Computed values

PBE+D3(BJ) predicts that TaHfSe4 (P2/m, #10) has a mean spacing of the layers of 6.086 Å.

SevenNet-l3i5 (machine-learned potential) gives NiCoGeSi (P2_1, #4) a lowest optical phonon at the zone centre (negative if imaginary) of 102.0 cm⁻¹.

PBE+D3(BJ) predicts that a neutral S vacancy (site 2 of 4) in WMoS2Se2 (P3m1) (36-atom cell) has a mean outward shift of the defect site's first shell of neighbours of 0.007 Å and a largest shift of a host atom of 0.095 Å.

SevenNet-l3i5 (machine-learned potential) gives In5PAs4 (R3m, #160) an energy of formation of -0.23 eV/atom.

LDA predicts that a neutral vacancy on the nitrogen sublattice (V(N)) in willemite-II trisilicon tetranitride (silicon-rich, 28 atoms/cell) (remark: doubtful: it includes the strain energy of another functional's geometry) has a defect formation energy of 3.53 eV.

PBE+D3(BJ) gives a neutral Se vacancy in HfSSe (P-3m1) (24-atom cell) (remark: doubtful: the moment doesn't fit the electron count, so bands are partly filled on this k-mesh) a calculated widest gap near the Fermi level of 0.232 eV and a calculated gap between filled and empty levels of 0.000 eV.

PBE+D3(BJ) predicts that a two-dimensional crystal of GaInSe2 (R3m, #160) (layer count 1) (remark: doubtful) has an electron affinity of 4.45 eV.

r2SCAN predicts that the (100) surface of RhCuAl4 (I422) (12.1 Å film) (remark: doubtful) has a density of states within about 0.2 eV of the Fermi level of 0.424 states/eV per atom.